Simulation summary

According to r2SCAN meta-GGA, a Ga atom (neighbours O at 1.82, 1.85, 1.86 and 1.88 Å; nearest metal Ga at 2.85 Å; 4.36 Å from the defect) at an O vacancy (charge +1; the missing O was bonded to 1 In, 1 Ga and 1 Zn; nearest metals Ga at 1.8 Å, In at 2.1 Å, Zn at 2.7 Å, Zn at 3.0 Å and Ga at 3.4 Å) in amorphous InGaZnO4 (remark: a learned potential made the glass; this form is never the stable one in HSE06) has a local s spin magnetization inside the PAW sphere of 0.004 electrons, a p spin population ρ_p inside the atom's PAW sphere of 0.004 electrons and an atomic d spin population ρ_d within the PAW radius of 0.002 electrons.